tetragonal NpKF<sub>8</sub> [P4/nmm]
functional: r2SCAN
electron m* (∥ c): 20 m_0

Zr3NiS [Pnma]
functional: r2SCAN
PDOS(E<sub>F</sub>) of zirconium 4d orbitals per eV per atom of Zr: 0.92
PDOS(E<sub>F</sub>) of nickel 3d orbitals per eV per atom of Ni: 0.45
PDOS(E<sub>F</sub>) of sulfur 3p orbitals per eV per atom of S: 0.053

rhombohedral CeCaAs<sub>2</sub> [R-3m]
functional: r2SCAN+rVV10
m*<sub>DOS</sub> (electrons): 19 m_0
conduction band effective density of states N<sub>c</sub> at 300 K: 2.1e+21 cm^-3
energy separation between the two lowest conduction bands: 0.05 eV
effective mass of a hole (m*<sub>h</sub>): 1.5 m_0
effective hole mass for density of states calculations: 2.3 m_0
effective DOS N<sub>v</sub> (T = 300 K): 8.9e+19 cm^-3

monoclinic Ga<sub>2</sub>IrSc<sub>8</sub> [C2/m]
functional: r2SCAN
mean atomic volume: 21 Å^3/atom

tetragonal Ni<sub>2</sub>ScYB<sub>2</sub>C<sub>2</sub> [P4mm]
functional: r2SCAN
real part of the relative permittivity at 633 nm: 4.2
imaginary permittivity ε″ at 633 nm: 22

orthorhombic Ga<sub>2</sub>CuLa [Cmcm]
functional: r2SCAN
ε<sub>2</sub> at 3 eV excluding the intraband (Drude) term: 16
ε<sub>2</sub> at 5 eV excluding the intraband (Drude) term: 9.0

orthorhombic Ru<sub>6</sub>WTi<sub>5</sub> [Immm]
functional: r2SCAN
reflectance at 450 nm: 64 %
reflectance at 550 nm: 59 %
reflectance at 633 nm: 57 %
reflectance at 650 nm: 56 %

orthorhombic Al<sub>3</sub>Pt<sub>3</sub>Pd<sub>2</sub> [Immm]
functional: r2SCAN
real part of the relative permittivity at 633 nm: -8.9
imaginary permittivity ε″ at 633 nm: 18

tetragonal NpKRb<sub>2</sub>F<sub>8</sub> [I-4m2]
functional: r2SCAN+U
E above hull: 3 meV per atom
density ρ: 4.49 g/cm^3

monoclinic NiLi<sub>2</sub>Cs<sub>2</sub>F<sub>6</sub> [C2/m]
functional: r2SCAN+U
Ni local moment: 1.76 μB

trigonal HfTlRbBr<sub>6</sub> [P-31c]
functional: r2SCAN+rVV10
Br quadrupolar coupling magnitude: 107 MHz
highest ν<sub>NQR</sub>(Br): 55.8 MHz

tetragonal K<sub>4</sub>GeBr<sub>6</sub> [P4/mnc]
functional: r2SCAN+rVV10
average QTAIM atomic volume of K: 21.8 Å³
average QTAIM atomic volume of Ge: 17.8 Å³
average QTAIM atomic volume of Br: 40.4 Å³